{"compound": "orthorhombic Na₂CoSe₂", "space_group": "Ibam", "system": "Se_{Co}× center, 30-atom supercell", "method": "HSE06", "remark": "not the ground state", "total spin magnetic moment of the cell [μ_B]": 15, "max. atomic spin moment m_s [μ_B]": 2.484}
{"compound": "rhombohedral Ca₃RuO₆", "space_group": "R3̄", "system": "Cuᵢ× center, 40-atom supercell", "method": "r²SCAN", "total spin magnetic moment of the cell [μ_B]": 9, "max. atomic spin moment m_s [μ_B]": 1.568}
{"compound": "triclinic ZnIn₂VO₆", "space_group": "P1", "system": "N_{O} center (site 3 of 6), on 1 of 18 sublattice sites", "method": "PBEsol", "total spin magnetic moment of the cell [μ_B]": 2, "max. atomic spin moment m_s [μ_B]": 0.716}
{"compound": "B1 CdS", "system": "substitutional vanadium impurity at the Cd site, with 12.5% vanadium", "method": "PBEsol", "total spin magnetic moment of the cell [μ_B]": 2.906, "max. atomic spin moment m_s [μ_B]": 2.428}
{"compound": "trigonal ScGa₂Al₃N₆", "space_group": "P3m1", "system": "O_{N} center (site 4 of 6), on 1 of 18 sublattice sites", "method": "r²SCAN", "total spin magnetic moment of the cell [μ_B]": 0.920, "max. atomic spin moment m_s [μ_B]": 0.103}
{"compound": "monoclinic Na₃Cu₂SbO₆", "space_group": "C2/m", "system": "Ga_{Cu} center, on 1 of 6 sublattice sites", "method": "r2SCAN+D4", "remark": "not the ground state", "total spin magnetic moment of the cell [μ_B]": 4, "max. atomic spin moment m_s [μ_B]": 0.591}
{"compound": "monoclinic ScMnO₃", "space_group": "P2₁/c", "system": "S_{O} center (site 1 of 3), on 1 of 24 sublattice sites", "method": "MS-B86bl", "remark": "not the ground state", "total spin magnetic moment of the cell [μ_B]": 32, "max. atomic spin moment m_s [μ_B]": 3.701}
{"compound": "hexagonal W₃MoS₂Se₆", "space_group": "P6̄m2", "system": "Moᵢ× center, 36-atom supercell", "method": "PBEsol", "remark": "doubtful", "total spin magnetic moment of the cell [μ_B]": 0.000}
{"compound": "beta-GaS", "system": "Ta_{Ga} center, on 1 of 16 sublattice sites", "method": "rVV10", "remark": "doubtful", "total spin magnetic moment of the cell [μ_B]": 0.125, "max. atomic spin moment m_s [μ_B]": 0.056}
{"compound": "rhombohedral Rb₄PbBr₆", "space_group": "R3̄c", "system": "Va_{Br}× center, 44-atom supercell", "method": "r²SCAN", "total spin magnetic moment of the cell [μ_B]": 1, "max. atomic spin moment m_s [μ_B]": 0.357}
{"compound": "hexagonal CaCo₅", "space_group": "P6/mmm", "system": "La_{Ca} center, on 1 of 6 sublattice sites", "method": "PBEsol", "remark": "doubtful", "total spin magnetic moment of the cell [μ_B]": 45.31}
{"compound": "HfSnO4", "space_group": "Pmn21", "system": "La substituting for Hf, 1 in 4", "method": "PBEsol", "remark": "doubtful", "total spin magnetic moment of the cell [μ_B]": 0.267, "max. atomic spin moment m_s [μ_B]": 0.029}
{"compound": "orthorhombic Mg₂SiO₄", "space_group": "Cmc2₁", "system": "Ir_{Mg} center (4-fold site), on 1 of 12 sublattice sites", "method": "LDA", "total spin magnetic moment of the cell [μ_B]": 1, "max. atomic spin moment m_s [μ_B]": 0.702}
{"compound": "tetragonal RuAl₃", "space_group": "P4₂/mnm", "system": "Si_{Al} center (9-fold site), on 1 of 24 sublattice sites", "method": "HSE06", "remark": "doubtful", "total spin magnetic moment of the cell [μ_B]": 0.000, "max. atomic spin moment m_s [μ_B]": 0.000}
{"compound": "tetragonal LiCa₂NSe", "space_group": "P4/mmm", "system": "Li_{Ca}× center, 40-atom supercell", "method": "AK13", "remark": "doubtful: the moment doesn't fit the electron count, so bands are partly filled on this k-mesh", "total spin magnetic moment of the cell [μ_B]": 0.558, "max. atomic spin moment m_s [μ_B]": 0.127}
{"compound": "chalcopyrite AgInS₂", "space_group": "I4̄2d", "system": "Sc_{Ag} center, on 1 of 8 sublattice sites", "method": "PBEsol", "remark": "doubtful", "total spin magnetic moment of the cell [μ_B]": 0.224, "max. atomic spin moment m_s [μ_B]": 0.064}
{"compound": "orthorhombic SeO₂", "space_group": "Pmc2₁", "system": "P_{Se} center (site 2 of 2), on 1 of 8 sublattice sites", "method": "r2SCAN+D3(BJ)", "total spin magnetic moment of the cell [μ_B]": 1, "max. atomic spin moment m_s [μ_B]": 0.138}
{"compound": "2H-InAs", "system": "Pb_{In} center, on 1 of 24 sublattice sites", "method": "r²SCAN", "remark": "doubtful", "total spin magnetic moment of the cell [μ_B]": 0.250, "max. atomic spin moment m_s [μ_B]": 0.030}
{"compound": "hexagonal BeO", "space_group": "P6₃/m", "system": "Va_{Be}× center, 36-atom supercell", "method": "PBEsol", "total spin magnetic moment of the cell [μ_B]": 2, "max. atomic spin moment m_s [μ_B]": 0.376}
{"compound": "tetragonal CoCuIn₂", "space_group": "P4/mmm", "system": "Va_{Co}× center, 32-atom supercell", "method": "PBEsol", "remark": "doubtful", "total spin magnetic moment of the cell [μ_B]": 0.826}
{"compound": "delafossite AgAlO2", "space_group": "R-3m", "system": "Ta substituting for Ag, 1 in 7", "method": "r²SCAN", "total spin magnetic moment of the cell [μ_B]": 2}
{"compound": "BaAl2O4", "space_group": "P6322", "system": "Cd substituting for Al, 1 in 12", "method": "PBEsol", "total spin magnetic moment of the cell [μ_B]": 1, "max. atomic spin moment m_s [μ_B]": 0.145}
{"compound": "trigonal CsNaPbF₆", "space_group": "P312", "system": "In_{Pb} center, with 25% indium", "method": "r2SCAN+rVV10", "total spin magnetic moment of the cell [μ_B]": 1, "max. atomic spin moment m_s [μ_B]": 0.155}
{"compound": "2H graphite (C)", "system": "Zn_{C} center (site 1 of 2), on 1 of 48 sublattice sites", "method": "LDA", "remark": "doubtful: the moment doesn't fit the electron count, so bands are partly filled on this k-mesh", "total spin magnetic moment of the cell [μ_B]": 1.417, "max. atomic spin moment m_s [μ_B]": 0.258}